We ran DFT-r2SCAN on KTb2CuS4 (Cmcm, orthorhombic) and found that its elastic stiffness constant C<sub>11</sub> is 126 GPa, its elastic stiffness constant C<sub>12</sub> is 34.6 GPa, its elastic stiffness constant C<sub>13</sub> is 26.2 GPa, its elastic stiffness constant C<sub>22</sub> is 86.3 GPa, its elastic stiffness constant C<sub>23</sub> is 40.5 GPa and its elastic stiffness constant C<sub>33</sub> is 109 GPa.
We ran DFT-r2SCAN on SnFe<sub>4</sub>V (F-43m) and found that its volume per atom is 13.9 Å³ per atom.